Calculated properties

AM05 run on MgSiPBi (I2₁2₁2₁) finished: frequency of the lowest Γ-point optical mode (negative values denote imaginary frequencies) = 44.64 cm^-1
r2SCAN meta-GGA run on CdS (P4₂/mnm), [110] axis strained uniaxially by -2.4% finished: ⟨ε_⊥⟩ = 0.771 %
GGA-PBEsol run on Al₂Tl₂SSe₃ (P3m1), -1% equibiaxial strain in (0001) finished: energy relative to the unstrained structure = 1.612 meV atom⁻¹, average of the two in-plane principal stresses (tension taken as positive) = -1.172 GPa
GGA-PBEsol run on InAl₃N₂As₂ (Cm) finished: E_form = -0.42 eV atom⁻¹
r2SCAN meta-GGA run on Ru₃CN₂ (Amm2), same cell size and shape as Ta₃CN₂ (remark: without LO-TO splitting) finished: highest phonon wavenumber at q = 0 (without LO–TO splitting) = 664 cm^-1
r2SCAN meta-GGA run on MgZrAuAg (F4̄3m) (remark: without LO-TO splitting) finished: highest phonon wavenumber at q = 0 (without LO–TO splitting) = 237 cm^-1
HSE06 hybrid DFT run on CaSiSeO₆ (P312) (remark: without LO-TO splitting) finished: highest phonon wavenumber at q = 0 (without LO–TO splitting) = 808 cm^-1
GGA-PBEsol run on InAlSb₂ (R3m) (remark: without LO-TO splitting) finished: highest phonon wavenumber at q = 0 (without LO–TO splitting) = 314 cm^-1